Simulation summary

[r2SCANh] triclinic Lu3 O7 Ta1 in #2: volume = 12.7 Å³/atom
[r2SCAN+rVV10] orthorhombic As4 Cu1 Fe3 K2 in #46: largest atomic moment = 2.83 μB, magnetisation = 0.00 T, size of the spin polarisation at Fermi level = 0.0 %, lead of parallel spins over the best other order = -255 meV per magnetic atom
[HSE] tetragonal calcium magnesium tungstate (Ca2MgWO6) in #87: net magnetic moment = 0.00 μB/atom
[r2SCAN+rVV10] tetragonal K1 O2 Tl1 in #140: net magnetic moment = 0.00 μB/atom
[GGA-PBE] orthorhombic B4 Nb1 Ta4 in #71: formation energy = -0.72 eV/atom
[HSE] trigonal Cu1 Lu1 Te2 in #156: calculated least direct gap = 2.15 eV
[HSE06+D3] monoclinic In2 Mg2 Se3 Te2 in #5: calculated band gap = 2.18 eV
[r²SCAN] NaCrTiO4 in P2/c: bulk modulus = 84 GPa